compound	symmetry	case	theory	lowest optical phonon frequency at Γ (imaginary shown as negative) [1/cm]
CuYSeTe	#166	at the lattice parameters of LaCuSeTe	PBEsol	41.42
Sc2SeTe2	R-3m	+0.75% shear strain between [1-100] and [11-20]	rVV10	50.79